DFT results

phosphosilicate glass with one P to eight Si (modelled as Si32P4O74), one Kr atom, at one cell's bottleneck, in a ring of 11 Si, 1 P and 12 O atoms, centred 2.07 Å from the nearest atom of the undisturbed glass, closest contact Kr to O 2.65 Å by rev-vdW-DF2 on r2SCAN+rVV10 geometries (remark: not checked against measurements; the glass is a bond-switching model) → Ea for permeation (highest transition state on the easiest route through the glass vs. the free gas) 1.52 eV, migration barrier from the lowest-energy site to the highest saddle point on the most favorable path through the glass 1.82 eV
MoO2Cl2 + SiI3 → MoO2Cl + SiClI3 reaction with all species adsorbed on the Si-terminated (112) surface of the tetragonal phase of MoSi2 by RPBE//rev-vdW-DF2 (remark: close to its periodic image, so may depend on the cell's size; only an estimate, as no saddle converged) → barrier height from the separately adsorbed reactants 1.46 eV
Heusler SnPd2Y, after r2SCAN structural relaxation by LAK (remark: the lattice has imaginary phonons at 295 K in one or more functionals) → ρ₀λ figure of merit in the constant-mean-free-path approximation 14.4 ×10⁻¹⁶ Ω m²
gas-phase dissociation MoO(Me-amd)2⁺ → Mo(Me-amd)2 + O⁺, Me-amd: N,N'-dimethylacetamidinato by ωB97M-V//ωB97X-D3(BJ) (remark: not checked against measurements) → reaction energy for dissociation at 0 K 14.98 eV